First-principles data

Calculations on the (010) In4GaAsSb4 surface [Imm2, #44] (slab thickness = 9.0 Å) with PBEsol yield an electron affinity of 4.06 eV.